First-principles data

We ran DFT (PBE) on the (11-20) Zr2Co2PSb surface in R3m (d_slab = 8.3 Å) and found that its average nearest-neighbour interatomic distance is 2.412 Å, its slab thickness d between the centres of the outermost atoms is 6.660 Å and its closest atom–atom distance is 2.291 Å. We ran PBE+D3(BJ) on a sheet of Sb2Se3 in Pnma (1L) (remark: doubtful) and found that its CBM effective mass is 0.14 m₀. We ran DFT (PBE) on a (100) film of TaMoGe2Si2 (around 8 Å in thickness, indices relative to the ordered structure's axes, outermost Ge exchanged for C) and found that its DOS near EF (about ±0.2 eV) is 0.510 states/eV per atom. We ran PBE0@PBE on Sr4Te3Se in Pm-3m and found that its theoretical Eg is 3.2 eV. We ran DFT (PBE) on the (001) surface of orthorhombic CaTiO3 in Pnma (10.7 Å film) and found that its valence band maximum below the vacuum level is 6.1 eV. We ran DFT (PBEsol) on the (110) surface of Heusler Co2MnGa in Fm-3m (4.0 Å film) and found that its average nearest-neighbour interatomic distance is 2.406 Å, its slab thickness d between the centres of the outermost atoms is 2.515 Å and its closest atom–atom distance is 2.392 Å. When PdAuIn8 in C222 is calculated with DFT (PBEsol) (remark: doubtful: it includes the strain energy of another functional's geometry), the mixing enthalpy with respect to Ccce AuIn4 and Ccce PdIn4 is -0.604 meV atom⁻¹. We ran MACE-MPA-0 (machine-learned potential) on Al5Ga3PAs7 in Cm and found that its polycrystalline longitudinal sound velocity is 5.589 km s⁻¹, its isotropic aggregate VS is 2.975 km s⁻¹ and its Debye temperature from elastic wave velocities is 347.4 K. We ran r2SCAN meta-GGA on the (010) Cu2Al3 surface in C2/m (d_slab = 13.1 Å) (remark: doubtful: it includes the strain energy of another functional's geometry) and found that its surface energy σ is 1.1 J/m2. We ran PBE+D3(BJ) on a sheet of NbSnS4 in P2/m (1 layer) and found that its formation energy from the elements is -0.7 eV per atom. We ran SCAN on a sheet of InGa5S6 (remark: doubtful: it includes the strain energy of another functional's geometry) and found that its enthalpy of mixing from the two-dimensional end members InS and GaS of the same structure type is 9.335 meV atom⁻¹. When the (11-20) ZnSiSe3 surface in R3c (d_slab = 9.7 Å) is calculated with DFT (PBE) (remark: doubtful: the cells may differ in a second way, such as a distortion that only some of them made, so their differences needn't come from the stated change), the average nearest-neighbour interatomic distance is 2.288 Å, the slab thickness d between the centres of the outermost atoms is 11.59 Å and the closest atom–atom distance is 2.206 Å. We ran r2SCAN meta-GGA on a sheet of BiSb3Se6 and found that its E_vac − E_CBM is 4.8 eV. We ran DFT (PBE) on the (001) surface of rock-salt HfN in Fm-3m (11.3 Å film) and found that its WF is 2.3 eV. In the lab, HfN (Fm-3m) shows a work function of 3.7 eV. We ran MACE-MPA-0 (machine-learned potential) on neutral V_I in RbKBrI in P4/mmm (32-atom supercell, referenced to the pure elements) and found that its formation enthalpy is 3.1 eV. When the (100) surface of FeB-type TiSi in Pnma (13.1 Å film) is calculated with r2SCAN meta-GGA, the surface energy σ is 2.5 J/m2.